Within DFT (r2SCAN), a Ga atom (bonded to 4 O; 3.99 Å from the defect) (the higher in coupling of 2 such) at an O vacancy (charge 0; the missing O was bonded to 1 In, 1 Ga and 2 Zn; nearest metals Ga at 1.8 Å, In at 2.3 Å, Zn at 2.5 Å, Zn at 2.5 Å and Zn at 3.2 Å) in amorphous-phase InGaZnO4 (remark: such values missed their lab check; a learned potential made the glass) is found to have a gallium-71 quadrupolar coupling C_Q of 18.6 MHz and an asymmetry parameter of the nuclear quadrupole interaction of 0.32. the intermediate in the aqueous cleavage of the Si-O bond of Si(CH3)(OH)2-OSiH3 (a cluster model of a low-k organosilicate) by water (helped by H2PO4⁻) (3 further explicit waters, etchant at 1 mol/L, associative path; at this point: adduct) was studied in B3LYP-D4/C-PCM, where its distance between the central Si and the leaving O equals 1.835 angstrom. Within r2SCAN on PBEsol geometries, substitutional S on the W site at the 1/2⟨111⟩ screw dislocation in W (Im-3m, No. 229) (Burgers vector 1/2⟨111⟩, line along ⟨111⟩, one defect per 8.2 Å of line) (remark: this method missed its lab check) is found to have a dislocation binding energy Eb (Eb > 0 means attraction) of 1.35 eV. Within r2SCAN + T-matrix and Boltzmann transport, Zn on Cd's site in zinc-blende CdTe (F-43m) (neutral, 1e20 defects/cm³) (remark: this method missed its lab check; a lower structure may have been missed; this charge state may not be the stable one) is found to have a mean rate of pure mass-difference scattering of phonons by defects at 0.5 THz of 0.034 ns⁻¹, a mean rate of pure mass-difference scattering of phonons by defects at 1 THz of 2.4 ns⁻¹ and a mean rate of pure mass-difference scattering of phonons by defects at 1.5 THz of 13 ns⁻¹. Within rev-vdW-DF2, the reaction Al(CH3CH(CH2)CH3)2(acac)* → Al(CH3CH(CH2)CH3)(acac)* + CH3CH(CH2)CH3* on Al-terminated θ-CuAl2(001) (acac: acetylacetonate) (remark: the saddle has no imaginary mode on a rigid slab) is found to have a dTS(Al-C), breaking bond of 2.27 angstrom, a transition-state net Bader charge of the adsorbate of -1.79 e and a ZPE correction to the forward barrier of -0.03 eV. Within hybrid DFT (HSE06), a Si atom (bonded to 3 O at 1.61 to 1.65 Å and 1 Si at 2.45 Å; 1.2 Å from the defect's centre; 5.4 Å into the amorphous SiO2 from the interface) at an O vacancy (charge 0; 5.6 Å into the amorphous SiO2 from the interface) in a stack of SiO2 on Si(111) (remark: one small model of the interface) is found to have an IAO partial charge on Si in the ground state of 1.41 e. Within transition-state theory on RPBE//r2SCAN+rVV10, the etch step (*Si)(*SiH)2Si(OH) + H2O(g) + H2O(g) → (*Si)(*SiH)Si(OH)2 + *SiH2 + H2O(g) (H2O breaking the Si-Si chain bond, with a second H2O as the proton's relay) on Si(110), with one H on each top Si atom (1.25 nm² cell) (remark: r2SCAN+rVV10 missed its lab check on barriers; a lower path may exist) is found to have a log₁₀ of the surface reaction rate constant k (s⁻¹) from the adsorbed state at 25 °C of -34.2 and a log₁₀ of the surface reaction rate constant k (s⁻¹) from the adsorbed state at 250 °C of -14.9. Within r2SCAN+rVV10, scandium replacing aluminum paired with a vacancy of nitrogen at the 180-degree domain wall on (10-10) in wurtzite AlN (the zigzag inversion boundary IDB*, charge +1, defect at (0.333, 0.667, 0) and (-0.333, 0.333, 0) of the non-polar parent's cell, one defect per 185 Å² of wall) (remark: not checked against measurements; uncorrected for its images' field, which can attract the wall) is found to have an E_bind (defect–wall, positive when attractive) of 0.344 eV and a defect energy offset between the two domains, magnitude of 0.000 eV. Within scalar-relativistic r2SCAN, the aluminum–antimony neutral-atom pair in isolation (lowest electronic state found, classical scattering by the repulsive part of the potential, Sb striking Al at rest, by laboratory energy) (remark: not checked against measurements; the basis may hold a barely bound electron too tightly) is found to have a Sn at 16538 eV of 2780 eV Å². A Zr atom (bonded to 6 O at 2.05 to 2.15 Å; 3.5 Å from the defect's centre; 3.4 Å into the monoclinic ZrO2(010) from the electrode's outer plane) at La on Zr's site (2.8 Å into the monoclinic ZrO2(010) from the electrode's outer plane) in a stack of TiN(001)/m-ZrO2(010)/TiN(001) (+5.5 O/nm²) was studied in LAK ΔSCF on r2SCAN geometries (remark: atoms' shifts narrowly missed their lab check; one small model of the interface; includes a wider rearrangement of the stack; without the defect, a final state screened by an electron from the metal, up to 1 eV under the poorly screened one; a final state screened by an electron from the metal, up to 1 eV under the poorly screened one), where its Zr 3d binding energy shift with respect to the same atom without the defect equals -0.20 eV. the reaction CH2NC(CH3)NC* → CHNC(CH3)NC* + H* on Ir(111) was studied in harmonic transition-state theory on rev-vdW-DF2 (remark: this method missed its lab check on barriers), where its log₁₀ of the forward rate constant kf (s⁻¹) at 200 °C equals 9.3, its log₁₀ of the forward rate constant kf (s⁻¹) at 300 °C equals 10.0, its log₁₀ of the forward rate constant kf (s⁻¹) at 400 °C equals 10.5 and its lg(k_rev/s⁻¹) at 300 °C, site-normalised, unit coverages equals 7.3. Within HSE06-D3(BJ)//r2SCAN+rVV10, the reaction N-H* + MoO2Cl2 → N-MoO2Cl* + HCl at a full inhibitor layer of methanesulfonic acid (bound by MeSO3H + NH2* → CH3SO3* + NH3; 3.4 per nm²), less one molecule per cell, on a-Si3N4 with 4.3 NH2/nm² and 4.3 NH/nm² (1.16 nm² cell) (remark: not checked against measurements; its edge-sharing tetrahedra may be unusually reactive; one patch of a glass that a learned potential made; the slab has a lower form) is found to have an ETS − E(separated reactants) of 0.36 eV, a surface reaction barrier starting from the adsorbed state of 1.57 eV, a reaction energy to the adsorbed products, relative to the separated reactants of -0.37 eV and an overall reaction energy, separated reactants to separated products of 0.00 eV. vacant O site near the boundary between non-crystalline Al2O3 and non-crystalline InGaZnO4 (2.5 Å into the amorphous InGaZnO4 from interface 2, total charge +2, reaction: H in the O vacancy + H on a nearby anion → the vacancy + H2) was studied in HSE06 + transition-state theory with a kT/h prefactor (remark: one path at one site in one model; an end point may not be fully relaxed; the reactants have a lower arrangement; not checked against measurements), where its log10(k_forward [s⁻¹]), ZPE included, at 125 °C equals 0.1 and its log10(k_forward [s⁻¹]), ZPE included, at 400 °C equals 5.6. Interstitial vanadium (V, which isn't a vacancy) in zinc-blende SiGe (F-43m) (an ordered alloy, net spin 4 μB at charge +1 and 3 μB at charge 0, in a metastable form at charge 0) was studied in DFT (r2SCAN) (remark: a lower electronic state was found; such values missed their lab check), where its full width at half maximum of the emission band at 0 K for hole capture at charge 0 equals 0.08 eV. the silicon nitride wet-etch step in which water, aided by H3PO4, cleaves the Si-N bond of the model cluster Si(NHSiH3)3-NH2 in aqueous solution (3 further explicit waters, etchant at 1 mol/L, associative path) was studied in r2SCAN-D4/SMD//B3LYP-D4 (remark: this method missed its lab check; ωB97M-V's Si-N barriers are far below those from measured etch rates), where its Gibbs energy of activation at 25 °C taken as the largest increase from the reactants or any preceding minimum equals 52.9 kJ/mol and its per-bond log10 TST rate (rate in s⁻¹) for 1 M etchant at T = 25 °C equals 3.5. the transition state of the gas-phase reaction HfCpCl3 + Si(NH2)4 → Hf(NHSi(NH2)3)CpCl2 + HCl (singlet path; second reactant: a molecular model of an amino group; surface modeled: silicon nitride) was studied in ωB97X-D3(BJ) (remark: another of the model's groups binds in the highest saddle, which may lie too low), where its imaginary frequency magnitude equals 106 cm-1, its length of the extra hafnium-nitrogen bond connecting the two reaction partners equals 2.37 angstrom, its MBO of the extra Hf–N bond between the two reactants equals 0.45 and its sum of Hirshfeld atomic charges Σq over the fragment from reactant 1 equals -0.16 e. Within HSE06 ΔSCF on r2SCAN+rVV10 geometries, a Cl atom (in Cl3Hf; bonded to Hf; Cl-Hf 2.35 Å) of reacted HfCl4 (split into Cl3Hf (on Al and O) and Cl (on Al)) on bare non-crystalline Al2O3 (coverage 0.90 per nm²) (remark: not checked against measurements; one small patch, and a learned potential made the glass; other products may be lower) is found to have a Cl 2p3/2 CLS vs. Hf-bonded Cl in gas-phase HfCl4 of -1.15 eV. The band of the bend of OH bonded to two Hf (mixed with the Hf-O stretch of OH bonded to two Hf; the 3rd highest in wavenumber of 3 such; one mode per cell) at the reacting site before the step O-HfCl3* + H2O → O-HfCl2(OH)* + HCl (earlier: HfCl4 binds at O-H and loses Cl as HCl) on hydroxyl-terminated monoclinic HfO2(-111) with 2.3 terminal and 2.3 bridged OH per nm² (1.3 nm² cell) was studied in DFT (PBEsol) (remark: not checked against measurements; rough, from few k-points), where its IR intensity per cell summed over both in-plane directions equals 100 km/mol. the Cr_Mo-V_Se defect pair in a free-standing 2H-MoSe2 monolayer was studied in r2SCAN+rVV10 with spin–orbit coupling (remark: such values missed their lab check), where its (+/0) CTL above the VBM equals -0.17 eV, its (+/0) CTL below the CBM equals 1.63 eV, its ε(+1/0) − E_vac equals -5.65 eV, its (0/-) CTL above the VBM equals 0.80 eV, its (0/-) CTL below the CBM equals 0.67 eV and its ε(0/-1) − E_vac equals -4.68 eV. Within r2SCAN with semicore states, an O atom (bonded to 1 In, 1 Ga and 1 Zn at 1.85 to 2.09 Å) in a-In–Ga–Zn–O with cation ratio In:Ga:Zn = 1:3:6 (defect-free, quenched sample 1) (remark: such values missed their lab check; a learned potential made the glass) is found to have a ¹⁷O quadrupolar coupling constant C_Q of 4.18 MHz. Mo_i in t-ZrO2 was studied in hybrid DFT (HSE06) (remark: a lower state may be missing; a charge may not be stable; this method missed its lab check on levels), where its emission FWHM at 300 K for electron capture in charge state +3 equals 0.60 eV. H3O⁺-mediated Si–N bond hydrolysis in Si(CH3)2(NH2)–NHSiH3 (SiCN cluster model) in aqueous solution (3 further explicit waters, etchant at 1 mol/L, associative path) was studied in LC-ωPBE-D3(BJ)/SMD//B3LYP-D4 (remark: this method missed its lab check; ωB97M-V's Si-N barriers are far below those from measured etch rates), where its Gibbs energy of activation at 25 °C taken as the largest increase from the reactants or any preceding minimum equals 48.1 kJ/mol and its per-bond log10 TST rate (rate in s⁻¹) for 1 M etchant at T = 25 °C equals 4.4. AlMe2Cl adsorbed on α-quartz SiO2(10-10) with 7.6 vicinal silanols per nm² (coverage 0.76 per nm², intact) was studied in ωB97M-V//r2SCAN+rVV10 (remark: the same calculation in r2SCAN+rVV10 missed its lab check; counts from the monomer, though the vapour can be largely dimers), where its adsorption energy (negative if bound) equals -1.38 eV. Within PBE0-D3(BJ)/SMD//B3LYP-D4, the aqueous cleavage of the Si-H bond of Si(OH)-H on an edge of a ten-atom cage cut from silicon and capped with H, as on a (100) face (a cluster model of silicon) by water (3 further explicit waters, in pure water, associative path) (remark: this method missed its lab check; in ωB97M-V/SMD it lies below a neighboring minimum, so is no barrier from that side) is found to have a free energy of activation from the separated reactants to the first transition state at 25 °C (Si–O bond formation with 2 hydrogen transfers) of 76.4 kJ/mol. An O atom (bonded to 2 In and 1 Zn; to 3 In and 1 Zn without the defect; 3.21 Å from the defect) at an O vacancy (charge +2; the missing O was bonded to 3 In and 1 Zn; nearest metals In at 2.3 Å, Zn at 2.5 Å, In at 2.7 Å, In at 3.2 Å and In at 3.3 Å) in amorphous ternary oxide containing indium and zinc in a mole ratio of 1 to 2 was studied in DFT (r2SCAN) (remark: not checked against measurements; a learned potential made the glass; without the cell's charged background, about 0.2 eV higher per unit of positive charge; with the core hole its sign may differ), where its initial-state O 1s core-level binding energy shift relative to the O average in the defect-free film equals -0.19 eV and its initial-state oxygen 1s core-electron binding energy minus that of the same atom without the defect equals -0.21 eV. the reaction SiHN(CH3)2* → SiN(CH3)2* + H* on Si-terminated HfSi(210) (axes b < c < a) was studied in harmonic transition-state theory on r2SCAN+rVV10//rev-vdW-DF2 (remark: the same calculation in rev-vdW-DF2 missed its lab check on barriers), where its log₁₀ of the forward rate constant kf (s⁻¹) at 200 °C equals 6.6, its log₁₀ of the forward rate constant kf (s⁻¹) at 300 °C equals 7.8, its log₁₀ of the forward rate constant kf (s⁻¹) at 400 °C equals 8.6 and its lg(k_rev/s⁻¹) at 300 °C, site-normalised, unit coverages equals 10.2. a self-trapped hole center in the peroxide configuration (q = +2) in amorphous In-Ga-Zn oxide (5:1:3 cation ratio) (on atoms within a few Å of an O site at the top of the valence band, originally bonded to Zn at 1.90 Å, Zn at 1.94 Å, Zn at 1.95 Å, In at 2.64 Å) was studied in HISS (remark: a learned potential made the glass; not checked against measurements, and a related check on crystals missed; one site in one model), where its (2+/0) CTL below the CBM equals 1.55 eV and its (2+/0) CTL above the VBM equals 1.53 eV. Within RPBE//PBE0-D3(BJ), the gas-phase reaction HMe-amd → CH3NCCH2 + CH3NH2 (HMe-amd: N,N'-dimethylacetamidine) (remark: not checked against measurements) is found to have a reaction enthalpy at 298 K of 105.5 kJ/mol. Within optB88-vdW//rev-vdW-DF2, the elementary step CHCO* + * → CH* + CO* on Mo(111) (remark: the same calculation in rev-vdW-DF2 missed its lab check) is found to have a transition-state energy relative to the adsorbed reactant of 0.51 eV. the reaction Ta(CH3O)* → Ta* + CH3O* on N-terminated ε-TaN(10-11) was studied in optB88-vdW//rev-vdW-DF2 (remark: this method puts whole depositions too far uphill), where its reaction energy at infinite separation of the adsorbed species equals 0.47 eV. H at the Ru/TiN coincidence phase boundary, (0001) plane of Ru against the N-terminated (111) plane of TiN (one solute atom per 1.01 nm², matched at 16:13 surface cells, rotated by 13.9°, TiN strained by 0.3% and 0.3%) was studied in DFT (r2SCAN) (remark: not checked against measurements; an idealized interface, with no sites tried inside the TiN), where its free surface segregation energy, bulk Ru interstitial site → TiN fracture surface (negative when surface-bound) equals -1.56 eV. Within harmonic transition-state theory on RPBE//rev-vdW-DF2, the dissociation step HCp(ad) → Cp(ad) + H(ad) on the Al/Ni termination of NiAl(110) (remark: the reactant is unbound in this method, so this means little) is found to have a log₁₀ of the forward rate constant kf (s⁻¹) at 200 °C of 10.9, a log₁₀ of the forward rate constant kf (s⁻¹) at 300 °C of 11.6 and a log₁₀ of the forward rate constant kf (s⁻¹) at 400 °C of 12.1.